Simulation summary

Compound & System & Method & Remark & O 1s XPS binding energy shift (initial-state approximation) referenced to the mean of all O sites in the defect-free film [eV] & Initial-state ΔBE(O 1s) vs. the same atom without the defect [eV] \\
\hline
low-density non-crystalline InGaZnO$_{4}$ (mass density 5.53 g/cm³) & O atom (bonded to 2 In and 1 Zn; 3.57 Å from the defect) at an O vacancy (charge 0; the missing O was bonded to 2 Ga and 3 Zn; nearest metals Zn at 1.7 Å, Ga at 1.7 Å, Ga at 2.3 Å, Zn at 2.4 Å and Zn at 2.5 Å) & r2SCAN meta-GGA & not checked against measurements; a learned potential made the glass; with the core hole its sign may differ & -0.27 & 0.18 \\
a-Ga$_{2}$O$_{3}$ & O atom (bonded to 3 Ga; 3.67 Å from the defect) at interstitial H (charge -1; as a hydroxyl; nearest metals Ga at 2.4 Å, Ga at 2.7 Å, Ga at 2.8 Å, Ga at 2.9 Å and Ga at 3.1 Å) & r2SCAN meta-GGA & not checked against measurements; a learned potential made the glass; metals trap two of the electrons, and in HSE06 such forms are almost never as stable as charge +1; without the cell's charged background, about 0.2 eV higher per unit of positive charge; with the core hole its sign may differ & 0.01 & -0.05 \\
amorphous 3:1:2 indium-gallium-zinc oxide & O atom (of a hydroxyl; neighbours In at 2.20 Å (which has 6 O), In at 2.20 Å (4 O), In at 2.25 Å (6 O); H at 0.999 Å; 1.0 Å from the defect) at an O vacancy holding two H (charge +2; as one H on metal and a hydroxyl; the missing O was bonded to 2 In, 1 Ga and 1 Zn; nearest metals In at 2.0 Å, In at 2.2 Å, Ga at 2.2 Å, Zn at 2.9 Å and Ga at 3.4 Å) & r2SCAN meta-GGA & not checked against measurements; a learned potential made the glass; without the cell's charged background, about 0.2 eV higher per unit of positive charge; with the core hole its sign may differ & 0.65 & 1.52 \\
gallium zinc oxide (amorphous, 1 Ga per 1 Zn) & O atom (bonded to 2 Ga and 1 Zn; 2.68 Å from the defect) at interstitial H (charge +1; as a hydroxyl; nearest metals Zn at 2.4 Å, Zn at 2.4 Å, Zn at 2.5 Å, Ga at 2.6 Å and Ga at 2.7 Å) & r2SCAN meta-GGA & not checked against measurements; a learned potential made the glass; includes a lasting rearrangement of the glass; without the cell's charged background, about 0.2 eV higher per unit of positive charge; with the core hole its sign may differ & 0.01 & 0.22 \\
amorphous In-Ga-Zn oxide (In:Ga:Zn = 5:1:3) & O atom (bonded to 3 In and 1 Zn; 3.23 Å from the defect) at an O vacancy (charge 0; the missing O was bonded to 2 In and 1 Zn; nearest metals In at 1.4 Å, In at 2.1 Å, Zn at 2.2 Å, In at 3.2 Å and Zn at 3.3 Å) & r2SCAN meta-GGA & not checked against measurements; a learned potential made the glass; with the core hole its sign may differ & 0.75 & -0.30 \\
amorphous In-Ga-Zn oxide (In:Ga:Zn = 2:3:1) & O atom (bonded to 2 In, 1 Ga and 1 Zn; 3.43 Å from the defect) at an O vacancy holding one H (charge -1; as H on metal; the missing O was bonded to 2 In and 1 Ga; nearest metals Ga at 1.8 Å, In at 2.2 Å, In at 2.2 Å, Ga at 3.4 Å and In at 3.5 Å) & r2SCAN meta-GGA & not checked against measurements; a learned potential made the glass; it may ionize in a larger cell; metals trap two of the electrons, and in HSE06 such forms are almost never as stable as charge +1; includes a lasting rearrangement of the glass; without the cell's charged background, about 0.2 eV higher per unit of positive charge; with the core hole its sign may differ & -0.09 & 0.05 \\
amorphous 5:1:6 indium-gallium-zinc oxide & O atom (bonded to 1 In and 3 Zn; 1.70 Å from the defect) at interstitial H (charge +1; as a hydroxyl; nearest metals Zn at 2.2 Å, Zn at 2.3 Å, Zn at 2.4 Å, In at 2.8 Å and In at 2.9 Å) & r2SCAN meta-GGA & not checked against measurements; a learned potential made the glass; without the cell's charged background, about 0.2 eV higher per unit of positive charge; with the core hole its sign may differ & 0.22 & 0.27 \\
indium gallium oxide (amorphous, 1 In per 1 Ga) & O atom (bonded to 1 In and 2 Ga; 3.88 Å from the defect) at interstitial H (charge +1; as a hydroxyl; nearest metals Ga at 2.4 Å, In at 2.7 Å, Ga at 2.8 Å, In at 2.9 Å and In at 3.1 Å) & r2SCAN meta-GGA & not checked against measurements; a learned potential made the glass; includes a lasting rearrangement of the glass; without the cell's charged background, about 0.2 eV higher per unit of positive charge; with the core hole its sign may differ & 0.40 & 0.07 \\
amorphous In-Ga-Zn oxide (In:Ga:Zn = 2:1:1) & O atom (bonded to 1 In and 2 Zn; 3.75 Å from the defect) at interstitial H (charge -1; as a hydroxyl; nearest metals In at 2.5 Å, Zn at 2.5 Å, In at 2.6 Å, In at 2.6 Å and Zn at 2.7 Å) & r2SCAN meta-GGA & not checked against measurements; a learned potential made the glass; metals trap two of the electrons, and in HSE06 such forms are almost never as stable as charge +1; without the cell's charged background, about 0.2 eV higher per unit of positive charge; with the core hole its sign may differ & -0.46 & 0.03 \\
amorphous In-Ga-Zn oxide (In:Ga:Zn = 4:1:1) & O atom (bonded to 4 In; 3.78 Å from the defect) at interstitial H (charge +1; as a hydroxyl; nearest metals In at 2.7 Å, In at 2.7 Å, In at 2.8 Å, In at 3.0 Å and In at 3.1 Å) & r2SCAN meta-GGA & not checked against measurements; a learned potential made the glass; the structure isn't a minimum in HSE06; includes a lasting rearrangement of the glass; without the cell's charged background, about 0.2 eV higher per unit of positive charge; with the core hole its sign may differ & 0.50 & -0.22 \\
amorphous 3:1:1 indium-gallium-zinc oxide & O atom (bonded to 1 In, 1 Ga and 1 Zn; 2.82 Å from the defect) at an O vacancy holding one H (charge +1; as H on metal; the missing O was bonded to 1 In and 3 Zn; nearest metals In at 2.0 Å, Zn at 2.1 Å, Zn at 2.2 Å, Zn at 2.7 Å and Zn at 3.2 Å) & r2SCAN meta-GGA & not checked against measurements; a learned potential made the glass; without the cell's charged background, about 0.2 eV higher per unit of positive charge; with the core hole its sign may differ & 0.37 & 0.15 \\
amorphous 4:2:3 indium-gallium-zinc oxide & O atom (bonded to 2 In and 1 Ga; 3.04 Å from the defect) at interstitial H (charge -1; as H on metal; nearest metals In at 1.9 Å, In at 2.1 Å, In at 3.0 Å, Zn at 3.3 Å and Ga at 3.6 Å) & r2SCAN meta-GGA & not checked against measurements; a learned potential made the glass; usually not the lowest form at this charge; without the cell's charged background, about 0.2 eV higher per unit of positive charge; with the core hole its sign may differ & 0.38 & -0.03 \\
amorphous 3:2:1 indium-gallium-zinc oxide & O atom (bonded to 2 In and 1 Ga; 3.44 Å from the defect) at interstitial H (charge -1; as H on metal; nearest metals Ga at 1.6 Å, In at 2.5 Å, In at 2.7 Å, Ga at 3.2 Å and Ga at 3.3 Å) & r2SCAN meta-GGA & not checked against measurements; a learned potential made the glass; usually not the lowest form at this charge; includes a lasting rearrangement of the glass; without the cell's charged background, about 0.2 eV higher per unit of positive charge; with the core hole its sign may differ & 0.03 & 0.14 \\
amorphous In-Ga oxide (In:Ga = 1:5) & O atom (bonded to 3 Ga; 2.83 Å from the defect) at an O vacancy holding one H (charge -1; as H on metal; the missing O was bonded to 1 In and 2 Ga; nearest metals Ga at 1.9 Å, In at 2.0 Å, Ga at 2.4 Å, Ga at 3.4 Å and Ga at 3.6 Å) & r2SCAN meta-GGA & not checked against measurements; a learned potential made the glass; metals trap two of the electrons, and in HSE06 such forms are almost never as stable as charge +1; without the cell's charged background, about 0.2 eV higher per unit of positive charge; with the core hole its sign may differ & 0.33 & -0.09 \\
indium gallium oxide (amorphous, 2 In per 1 Ga) & O atom (bonded to 3 In and 1 Ga; 3.15 Å from the defect) at an O vacancy (charge +2; the missing O was bonded to 1 In and 2 Ga; nearest metals Ga at 2.3 Å, Ga at 2.4 Å, In at 2.4 Å, Ga at 3.1 Å and Ga at 3.1 Å) & r2SCAN meta-GGA & not checked against measurements; a learned potential made the glass; the structure isn't a minimum in HSE06; includes a lasting rearrangement of the glass; without the cell's charged background, about 0.2 eV higher per unit of positive charge; with the core hole its sign may differ & 0.40 & -0.07 \\
indium gallium oxide (amorphous, 3 In per 1 Ga) & O atom (bonded to 1 In and 2 Ga; 3.42 Å from the defect) at an O vacancy (charge +2; the missing O was bonded to 2 In and 1 Ga; nearest metals In at 2.4 Å, In at 2.5 Å, Ga at 3.0 Å, In at 3.2 Å and Ga at 3.4 Å) & r2SCAN meta-GGA & not checked against measurements; a learned potential made the glass; without the cell's charged background, about 0.2 eV higher per unit of positive charge; with the core hole its sign may differ & 0.32 & 0.20 \\